N substituting for O (site 1 of 4) in HfVSi2O7 [C2] (1 in 21) was studied in DFT (r2SCAN), where its net spin magnetization integrated over the cell equals 8 μ_B and its largest atomic spin magnetic moment equals 2.223 μ_B. Re substituting for Si (site 6 of 8) in 24R-SiC [R3m] (4.17% Re) was studied in DFT (r2SCAN) (remark: doubtful: the moment doesn't fit the electron count, so bands are partly filled on this k-mesh), where its net spin magnetization integrated over the cell equals 1.48 μ_B and its largest atomic spin magnetic moment equals 0.683 μ_B. Sn-site Mg (Mg<sub>Sn</sub>) in pyrite-type SnO<sub>2</sub> [Pa-3] (site fraction 1/16) was studied in N12, where its net spin magnetization integrated over the cell equals 2 μ_B and its largest atomic spin magnetic moment equals 0.191 μ_B. Within DFT (r2SCAN), a neutral Fe antisite on the Al site (Fe<sub>Al</sub>) in FeAlF<sub>6</sub> [R-3] (32-atom simulation cell) is found to have a net spin magnetization integrated over the cell of 25 μ_B and a largest atomic spin magnetic moment of 4.212 μ_B. Zr-site Ag (Ag<sub>Zr</sub>) in tetragonal ZrO<sub>2</sub> (6.25% Ag substitution) was studied in DFT (PBEsol), where its net spin magnetization integrated over the cell equals 0.998 μ_B and its largest atomic spin magnetic moment equals 0.288 μ_B. Within r²SCAN+D3(BJ)-ATM, O-site P (P<sub>O</sub>) (next to 2 Al) in Sr<sub>3</sub>Al<sub>2</sub>O<sub>6</sub> [I4/mmm] (site fraction 1/24) is found to have a net spin magnetization integrated over the cell of 1 μ_B and a largest atomic spin magnetic moment of 0.431 μ_B. A neutral Rb vacancy defect (v<sub>Rb</sub>) in RbScIn<sub>2</sub>Cl<sub>6</sub> [R3] (40-atom simulation cell) was studied in MN15, where its net spin magnetization integrated over the cell equals 1 μ_B and its largest atomic spin magnetic moment equals 0.534 μ_B. Mn-site Pb (Pb<sub>Mn</sub>) in Sr<sub>2</sub>Mn<sub>2</sub>O<sub>5</sub> [Pbam] (site fraction 1/8) was studied in DFT (r2SCAN) (remark: not the ground state), where its net spin magnetization integrated over the cell equals 27 μ_B and its largest atomic spin magnetic moment equals 3.344 μ_B. Within DFT (r2SCAN), a neutral Mg vacancy defect (v<sub>Mg</sub>) in ordered Mg<sub>0.5</sub>Hg<sub>0.5</sub>S [Pmc2<sub>1</sub>] (32-atom simulation cell) is found to have a net spin magnetization integrated over the cell of 1.947 μ_B and a largest atomic spin magnetic moment of 0.204 μ_B. Within DFT (PBEsol), a neutral Cs vacancy defect (v<sub>Cs</sub>) in CsGdMnSe<sub>3</sub> [Cmcm] (36-atom simulation cell) (remark: not the ground state) is found to have a net spin magnetization integrated over the cell of 71 μ_B and a largest atomic spin magnetic moment of 7.016 μ_B. Within vdW-DF2, N-site C (C<sub>N</sub>) (next to 2 Ge) in Y<sub>2</sub>ZnGeN<sub>4</sub> [Pm] (site fraction 1/16) is found to have a net spin magnetization integrated over the cell of 0.999 μ_B and a largest atomic spin magnetic moment of 0.356 μ_B. Within DFT (LDA), a neutral interstitial Cu atom (Cu<sub>i</sub>) in LaCrF<sub>6</sub> [Fm-3m] (32-atom simulation cell) is found to have a net spin magnetization integrated over the cell of 13 μ_B and a largest atomic spin magnetic moment of 2.941 μ_B. A neutral Ga antisite on the P site (Ga<sub>P</sub>) (site 4 of 4) in GaAl<sub>6</sub>P<sub>4</sub>As<sub>3</sub> [R3m] (42-atom simulation cell) was studied in PBEsol+D3(BJ) (remark: doubtful: the moment doesn't fit the electron count, so bands are partly filled on this k-mesh), where its net spin magnetization integrated over the cell equals 1.75 μ_B and its largest atomic spin magnetic moment equals 0.220 μ_B. Within r²SCAN+D3(BJ), Ti substituting for Sc in ScBiSe3 [R3m] (14.3% Ti) is found to have a net spin magnetization integrated over the cell of 1 μ_B and a largest atomic spin magnetic moment of 0.866 μ_B. Within DFT (PBEsol), P substituting for O (site 2 of 2) in PdSO4 [C2/c] (1 in 32) is found to have a net spin magnetization integrated over the cell of 1 μ_B and a largest atomic spin magnetic moment of 0.324 μ_B. Sn substituting for V in BaMgAg2V2O8 [P-3] (1 in 6) was studied in r²SCAN+rVV10, where its net spin magnetization integrated over the cell equals 1 μ_B and its largest atomic spin magnetic moment equals 0.272 μ_B.